Al (Fm-3m) by PBE → compression modulus 79 GPa; vs experimental value: bulk modulus 77 GPa (polycrystal, rolled)